crystal  space group  case  method  result
ordered Sc0.25In0.25Al0.5N  C2/m  +1.6% biaxial strain in the (100) plane  DFT (r2SCAN)  energy relative to the unstrained cell 8.409 meV/atom; mean in-plane stress, positive in tension 8.379 GPa
ordered In0.5Al0.5P  I-42d  -1.5% biaxial strain in the (001) plane  MS-PBEl  energy relative to the unstrained cell 3.831 meV/atom; mean in-plane stress, positive in tension -1.759 GPa
GaAl2As2Sb  Imm2  +3.6% biaxial strain in the (010) plane  r²SCAN+D4  energy relative to the unstrained cell 28.36 meV/atom; mean in-plane stress, positive in tension 4.933 GPa
Li3N  Pm-3m  +3% uniaxial strain along [001], other dimensions held  DFT (PBEsol)  energy relative to the unstrained cell 3.671 meV/atom; uniaxial stress, positive in tension 3.021 GPa
TaNi5  F-43m  +1.2% uniaxial strain along [111]  EAM (force field)  energy relative to the unstrained cell 0.995 meV/atom; uniaxial stress, positive in tension 2.249 GPa
cubic perovskite SrSiO3  -  +3% uniaxial strain along [110], other dimensions held  MACE-MPA-0+D3(BJ) (machine-learned potential)  energy relative to the unstrained cell 12.21 meV/atom; uniaxial stress, positive in tension 12.66 GPa
Si4C3Ge  P-43m  -1.5% biaxial strain in the (001) plane  DFT (LDA)  energy relative to the unstrained cell 5.630 meV/atom; mean in-plane stress, positive in tension -4.993 GPa
ordered Mg0.5Zn0.5Se  R3m  -1.5% biaxial strain in the (0001) plane  optPBE-vdW  energy relative to the unstrained cell 3.631 meV/atom; mean in-plane stress, positive in tension -1.502 GPa
hexagonal La2O3  P-3m1  +2.4% biaxial strain in the (10-10) plane, other dimensions held  PET-OMat-S (machine-learned potential)  energy relative to the unstrained cell 13.30 meV/atom; mean in-plane stress, positive in tension 5.082 GPa
In2AlBAs4  Amm2  +1.5% biaxial strain in the (001) plane  DFT (r2SCAN)  energy relative to the unstrained cell 3.393 meV/atom; mean in-plane stress, positive in tension 1.545 GPa
rock-salt GaN  Fm-3m  +3% biaxial strain in the (110) plane  DFT (PBEsol)  energy relative to the unstrained cell 26.42 meV/atom; mean in-plane stress, positive in tension 14.45 GPa
Y2O2Se  P-3m1  +3.6% biaxial strain in the (0001) plane, other dimensions held  PET-OMat-S (machine-learned potential)  energy relative to the unstrained cell 32.24 meV/atom; mean in-plane stress, positive in tension 7.453 GPa